Q: What does r2SCAN give for ZnO [F-43m]?
A: The C11 is 176 GPa, the C12 is 137 GPa and the C44 is 67.0 GPa.

Task: estimate the r2SCAN result for orthorhombic Ag2SO4 [Fddd].
Answer: shear modulus G 11.1 GPa, modulus of elasticity in tension 31.6 GPa, Poisson ratio (ν) 0.42, D_calc 5.41 g/cm3, bulk modulus 64.1 GPa and universal anisotropy 1.0
Measurements on it find a density of 5.45 g/cm³ (orthorhombic, 302.4 K).

Task: estimate the r2SCAN result for AlGaCa6 [I4/mmm, no. 139].
Answer: computed VBM–CBM gap 0.0 eV

Task: estimate the r2SCAN result for recoil-free γ-ray resonance absorption by iron-57 in FePm3O6 [Cmc21, no. 36] (remark: 4f moments left out).
Answer: Fe isomer shift relative to α-Fe 0.27 mm/s, Fe quadrupole splitting -0.77 mm/s, Fe-site Vzz -4.59 ×10²¹ V/m², ηQ(Fe) 0.23 and atomic-sphere spin moment ms(Fe) 3.63 Bohr magnetons

Q: What does r2SCAN give for Yb6Cu16Al7 [Fm-3m]?
A: The 5d-projected electron count per Yb site in the occupied bands is 2.2, the normalized first moment of the occupied Yb 5d projected density of states about EF is -2.79 eV, the 4f-projected electron count per Yb site in the occupied bands is 13.6, the normalized first moment of the occupied Yb 4f projected density of states about EF is -0.66 eV, the 3d-projected electron count per Cu site in the occupied bands is 9.7 and the normalized first moment of the occupied Cu 3d projected density of states about EF is -3.32 eV.

Task: estimate the r2SCAN result for yavapaiite-type BaGeP2O8.
Answer: shear modulus G 54.1 GPa, modulus of elasticity in tension 133 GPa, Poisson ratio (ν) 0.23, D_calc 4.24 g/cm3, bulk modulus 70.4 GPa and universal anisotropy 0.86

Task: estimate the r2SCAN result for La4AlGe3 [Pmm2].
Answer: 4s-projected electron count per Ge site in the occupied bands 1.3, normalized first moment of the occupied Ge 4s projected density of states about EF -8.39 eV, 4p-projected electron count per Ge site in the occupied bands 2.8 and normalized first moment of the occupied Ge 4p projected density of states about EF -2.35 eV

Task: estimate the r2SCAN+rVV10 result for C8H2Cl5N [P21/m, no. 11].
Answer: mean Bader basin volume V_Bader of C 8.9 Å³, mean Bader basin volume V_Bader of H 6.4 Å³, mean Bader basin volume V_Bader of N 15.6 Å³ and mean Bader basin volume V_Bader of Cl 29.5 Å³

Q: What does r2SCAN give for AmAg5Ba2S6 [C2/m, no. 12]?
A: The shortest Ag–S distance is 2.40 Å, the shortest Am–S distance is 2.82 Å and the shortest Ba–S distance is 3.18 Å.

Task: estimate the r2SCAN result for AuTeO4 [C2/m, no. 12].
Answer: ΔHf -0.6 eV/atom

Task: estimate the r2SCAN result for YPt4CuGa2 [R-3m].
Answer: volume per atom 17 Å3/atom

Q: What does r2SCAN+rVV10 give for C12H9N3O2S [P-1, no. 2]?
A: The 2p-projected electron count per N site in the occupied bands is 3.4, the barycentre of the filled part of the N 2p band referenced to the valence band edge Ev is -5.44 eV, the 3p-projected electron count per S site in the occupied bands is 4.3 and the barycentre of the filled part of the S 3p band referenced to the valence band edge Ev is -1.67 eV.

Q: What does r2SCAN give for NbCaF7 [P21/m, no. 11]?
A: The r2SCAN band gap without spin-orbit coupling is 5.23 eV.

Task: estimate the r2SCAN+U result for Fe2MgBa2B2P4O18 [P-1, no. 2].
Answer: 3p-projected electron count per P site in the occupied bands 1.1, barycentre of the filled part of the P 3p band referenced to the valence band edge Ev -7.16 eV, 2p-projected electron count per O site in the occupied bands 5.0 and barycentre of the filled part of the O 2p band referenced to the valence band edge Ev -4.78 eV

Q: What does r2SCAN shifted to the HSE06 gap + SOC give for BiSiF7 [P21, no. 4]?
A: The lowest photon energy with direct absorption coefficient α_dir ≥ 1 μm⁻¹ is 6.11 eV, the computed absorption onset relative to the band gap is 0.15 eV, the lowest photon energy with direct absorption coefficient α_dir ≥ 10 μm⁻¹ is 6.19 eV, the α_dir(589 nm) is 0.00 per μm and the ideal solar cell efficiency for a 0.5 μm thick absorber with direct absorption only is 0.0 %.

Task: estimate the r2SCAN result for Cu4PtPd [Cmcm, no. 63].
Answer: CIELAB lightness L* 83, colour parameter a* 0.00, colour coordinate b* 5 and chroma (C*ab) 5

Task: estimate the r2SCAN result for Zn6CuRhBa2 [Fm-3m, no. 225].
Answer: D_calc 6.21 g/cm3

Q: What does r2SCAN give for GaVFe2 [P4/mmm, no. 123]?
A: The bulk resistivity times mean free path along the axis where the product is largest is 68.1 ×10⁻¹⁶ Ω m².

Q: What does r2SCAN give for GaNbTaC [P-6m2, no. 187]?
A: The free-carrier plasma frequency is 4.70 eV, the √⟨v_F²⟩ is 5.52 ×10⁵ m/s, the ρλ is 13.5 ×10⁻¹⁶ Ω m², the ħω_p,min is 2.71 eV, the largest intraband plasma frequency is 5.43 eV and the product of bulk resistivity and mean free path (ρ0λ) along the optimal axis is 10.5 ×10⁻¹⁶ Ω m².

Q: What does r2SCAN+rVV10 give for C2H9AsN4O4S [P-1, no. 2]?
A: The 4p-projected electron count per As site in the occupied bands is 1.2, the barycentre of the filled part of the As 4p band referenced to the valence band edge Ev is -5.76 eV, the 2p-projected electron count per O site in the occupied bands is 5.0, the barycentre of the filled part of the O 2p band referenced to the valence band edge Ev is -3.56 eV, the 2p-projected electron count per N site in the occupied bands is 3.9 and the barycentre of the filled part of the N 2p band referenced to the valence band edge Ev is -5.67 eV.

Q: What does r2SCAN+rVV10 give for GdFrS2 [R-3m, no. 166]?
A: The net magnetic moment μ is 0.0 Bohr magnetons per atom.

Q: What does r2SCAN shifted to the HSE06 gap give for Rb4Au2O [I4/mmm]?
A: The refractive index at 589 nm (E ⊥ c) is 1.99 and the RI at 589 nm (along c) is 2.48.

Q: What does r2SCAN give for Ni12Gd2P7 [P-6, no. 174]?
A: The density of states at the Fermi level is 0.47 per eV per atom.

Task: estimate the r2SCAN result for Sn5Tl2La3 [Cmmm, no. 65].
Answer: ratio of absorption cross-section to particle volume for a small sphere suspended in water at wavelengths of 400 to 700 nm 16 μm²/μm³ and ratio of absorption cross-section to particle volume for a small sphere suspended in water at wavelengths of 700 to 1350 nm 4.4 μm²/μm³